DFT results

Calculations on an AgAu₂(0 1 0) slab in Immm, #71 (4.1 Å thick) with DFT-LDA (remark: doubtful: it includes the strain energy of another functional's geometry) yield a specific surface energy of 1.38 J/m². With rev-vdW-DF2, we obtain for a beta-N₄Si₃(0001) slab (7.3 Å thick) (remark: doubtful: it includes the strain energy of another functional's geometry) a specific surface energy of 2.94 J/m². In the lab, N4Si3 (phase not stated) shows a mean surface energy of 1.8 J/m² (powder, clean, not oxidised). Calculations on an Al₂O₃(0 1 0) slab in Pbcn, #60 (4.8 Å thick) with MACE-MPA-0 (machine-learned potential) yield a specific surface energy of 1.81 J/m². Experimentally, Al2O3 (phase not stated) has a mean surface energy of 0.905 J/m² (face). Calculations on a Ni₂Si(1 1 0) slab in Fm3̄m, #225 (16.9 Å thick) with GGA-PBEsol (remark: doubtful: it includes the strain energy of another functional's geometry) yield a specific surface energy of 1.79 J/m². Calculations on the (100) surface of PdNiGeSi in Pmn21 (10.0 Å film) with MACE-MPA-0 (machine-learned potential) yield a specific surface energy of 1.31 J/m². Calculations on a low-temperature Ni₃Sn₂(1 0 0) slab (7.1 Å thick) with MACE-MPA-0 (machine-learned potential) yield a specific surface energy of 1.29 J/m². Calculations on a B₂CoNi(1 0 0) slab in Pmn2₁, #31 (5.9 Å thick) with DFT-LDA (remark: doubtful: it includes the strain energy of another functional's geometry) yield a specific surface energy of 3.42 J/m². Calculations on the (100) surface of HfSiSe in P4/nmm (3.6 Å film) with CHGNet 0.3.0+D3(BJ) (machine-learned potential) yield a specific surface energy of 1.41 J/m². With PET-MAD-S 1.6 (machine-learned potential), we obtain for a GaO₄Ta(1 1 0) slab in I4₁/amd, #141 (6.8 Å thick) a specific surface energy of 1.21 J/m². With r²SCAN, we obtain for a H₆Na₂Pt(1 1 0) slab in Fm3̄m, #225 (10.2 Å thick) a specific surface energy of 0.31 J/m². Calculations on a Cl₃Y₂(0 1 0) slab in C2/m, #12 (7.7 Å thick) with PET-MAD-S 1.6 (machine-learned potential) yield a specific surface energy of 0.64 J/m². With DFT-LDA, we obtain for a CdO₂Zn(112̄0) slab in P3m1, #156 (6.8 Å thick) (remark: doubtful: it includes the strain energy of another functional's geometry) a specific surface energy of 1.08 J/m².